{"compound": "Sc3PdN", "space_group": "#221", "method": "r2SCAN", "real part of the dielectric function at 633 nm": 7.2, "imaginary part of the dielectric function at 633 nm": 11}
{"compound": "ScRuIn2", "space_group": "#63", "method": "r2SCAN", "mean atoms-in-molecules (AIM) basin volume for Sc [Å³]": 12.2, "mean atoms-in-molecules (AIM) basin volume for Ru [Å³]": 22.6, "mean atoms-in-molecules (AIM) basin volume for In [Å³]": 22.2}
{"compound": "AgTeO3", "space_group": "#14", "method": "HSE06", "theoretical smallest direct gap [eV]": 3.18, "theoretical E_g (with SOC) [eV]": 3.00, "theoretical smallest direct gap including spin–orbit coupling (SOC) [eV]": 3.15}
{"compound": "MnAu4Sn", "space_group": "P4/mmm", "method": "r2SCAN", "remark": "metallic, and in good metals electrons carry most of the heat", "K/μ": 4.77, "speed of longitudinal sound waves [km/s]": 3.18, "transverse acoustic velocity [km/s]": 1.29, "average speed of sound [km/s]": 1.46, "Debye temperature θ_D [K]": 164, "glass limit of κ_lat [W/mK]": 0.46}
{"compound": "WO(Se2O5)(SeO3)", "space_group": "Cc", "method": "r2SCAN+rVV10", "conduction-band effective mass at 11° from the normal to the (001) plane [m0]": 1.2, "electron effective mass at 11° from the a axis [m0]": 4.5, "electron effective mass along b [m0]": 4.9}
{"compound": "NbIrSi", "space_group": "P21/m", "method": "r2SCAN", "total DOS at the Fermi energy calculated with SOC [per eV per atom]": 0.38, "E_coh (SOC) [eV per atom]": 6.67}
{"compound": "(H3O)LiSO4", "space_group": "#33", "method": "r2SCAN", "V_zz at the Li nucleus [×10²¹ V/m²]": 0.139, "Li quadrupolar asymmetry parameter η_Q": 0.24, "magnitude of the Li quadrupole coupling constant [MHz]": 0.134, "highest zero-field quadrupole resonance frequency of the Li nuclei [MHz]": 0.068, "V_zz at the S nucleus [×10²¹ V/m²]": -1.78, "S quadrupolar asymmetry parameter η_Q": 0.25}
{"compound": "Y3Mg4Rh4", "space_group": "#71", "method": "r2SCAN", "Y 4d electron count per atom (filled states)": 2.1, "centre of gravity of the occupied Y 4d states with respect to the Fermi energy [eV]": -2.27, "Rh 4d electron count per atom (filled states)": 8.8, "centre of gravity of the occupied Rh 4d states with respect to the Fermi energy [eV]": -2.15}
{"compound": "Rb2Zn3PuF12", "space_group": "#166", "method": "r2SCAN", "on-site magnetic moment m_Pu [μ_B]": 3.63}
{"compound": "Ta5Nb", "space_group": "#65", "method": "r2SCAN", "shortest Ta–Ta distance [Å]": 2.85, "nearest-neighbour bond length d(Ta–Nb) [Å]": 2.86}
{"compound": "Sr2Au4SnGe3", "space_group": "#115", "method": "r2SCAN", "theoretical VBM–CBM gap [eV]": 0.00}
{"compound": "Na2MgCo3O8", "space_group": "#12", "method": "r2SCAN+U", "formation energy [eV per atom]": -1.49}
{"compound": "Ti6AlGe", "space_group": "#187", "method": "r2SCAN", "Ge 4p electron count per atom (filled states)": 3.3, "centre of gravity of the occupied Ge 4p states with respect to the Fermi energy [eV]": -3.40}
{"compound": "DyRu2P2", "space_group": "#139", "method": "r2SCAN", "Dy 5d electron count per atom (filled states)": 2.2, "centre of gravity of the occupied Dy 5d states with respect to the Fermi energy [eV]": -3.41, "Ru 4d electron count per atom (filled states)": 7.4, "centre of gravity of the occupied Ru 4d states with respect to the Fermi energy [eV]": -3.29, "P 3p electron count per atom (filled states)": 3.4, "centre of gravity of the occupied P 3p states with respect to the Fermi energy [eV]": -5.57}
{"compound": "La3Fe2Sn7", "space_group": "Cmmm", "method": "r2SCAN", "mean atoms-in-molecules (AIM) basin volume for La [Å³]": 24.2, "mean atoms-in-molecules (AIM) basin volume for Fe [Å³]": 16.3, "mean atoms-in-molecules (AIM) basin volume for Sn [Å³]": 28.9}
{"compound": "BaB12H12", "space_group": "#159", "method": "r2SCAN", "mean atoms-in-molecules (AIM) basin volume for Ba [Å³]": 25.8, "mean atoms-in-molecules (AIM) basin volume for B [Å³]": 6.6, "mean atoms-in-molecules (AIM) basin volume for H [Å³]": 11.2}
{"compound": "Na3VSi4O11·H2O", "space_group": "#2", "method": "r2SCAN+U shifted to the HSE06 gap", "photon energy at which the direct absorption coefficient reaches 1 μm⁻¹ [eV]": 3.55, "theoretical absorption onset relative to the band gap [eV]": 0.15, "photon energy at which the direct absorption coefficient reaches 10 μm⁻¹ [eV]": 5.94, "linear absorption coefficient (direct transitions, 589 nm) [per μm]": 0.00, "theoretical maximum power conversion efficiency of a 0.5 μm thick solar cell from direct absorption [%]": 0.5}
{"compound": "(NH4)2Nd2(CO3)(C2O4)3·2H2O", "space_group": "#2", "method": "r2SCAN+rVV10", "splitting of the top two valence bands [eV]": 0.18}
{"compound": "WMo3Te2Se6", "space_group": "#156", "method": "r2SCAN+SOC", "valence-band spin splitting Δ_v [meV]": 80, "valence-band spin-splitting constant [eV Å]": 0.80, "spin splitting of the conduction band [meV]": 5}
{"compound": "Rh3PtGa4", "space_group": "#139", "method": "r2SCAN", "ε″ (interband, 3 eV)": 11, "ε″ (interband, 5 eV)": 6.0}
{"compound": "Ca2Pd7InP3", "space_group": "#119", "method": "r2SCAN", "wavelength of the dip in R(λ) [nm]": 480, "reflectance R(λ_dip) [%]": 46}
{"compound": "Y2Cu5Zn5", "space_group": "#47", "method": "r2SCAN", "formation energy [eV per atom]": -0.32}
{"compound": "V2MoRh9", "space_group": "#160", "method": "r2SCAN", "color coordinate L*": 89, "CIELAB red-green coordinate a*": -1, "CIELAB b* (+ yellow, − blue)": -1, "chroma in the CIE L*a*b* colour space": 1}
{"compound": "TaV5Mo4", "space_group": "#123", "method": "r2SCAN", "ħω_p (intraband, unscreened) [eV]": 6.42, "minimum unscreened plasma energy over polarizations [eV]": 5.22, "lowest plasmon energy [eV]": 11.25, "solar-weighted absorptance of an optically thick sample [%]": 33, "visible light transmittance of a 10 nm film [%]": 15, "hyperbolic bandwidth [eV]": 0.00}